Calculated properties

* substrate-free ultrathin HfO2 film (polar orthorhombic Pmn21 parent phase, (011) orientation, 5 cation layers), reference cell for hkl: 3.4 × 5.1 × 3.8 Å, O → NH substitutions per face: 2 per 43 Å²: r²SCAN+rVV10 (remark: not checked against measurements; includes the effect of the field from its faces' net charge; it may have no barrier to the lower form; only metastable) excess energy normalised to surface area, averaged over both sides, taking the crystal and free NH3 and H2O at 0 K as zero 2.660 J/m^2, formation energy relative to bulk monoclinic P21/c and gas-phase NH3 and H2O at 0 K 831.2 meV per cation, excess energy over the most stable geometry identified for the same slab 205 meV per cation